DFT results

We ran DFT (PBEsol) on Pb₃S₂Se (space group P-3m1, No. 164) (+1.5% uniaxial deformation along [0001]) and found that its energy difference ΔE with respect to the unstrained lattice is 0.948 meV/atom and its axial stress under uniaxial loading (tensile positive) is 0.786 GPa.

We ran r2SCAN meta-GGA on Cu3Au-type MnNi₃ (+1% (111) biaxial strain) (remark: doubtful: it includes the strain energy of another functional's geometry) and found that its energy difference ΔE with respect to the unstrained lattice is -4.431 meV/atom.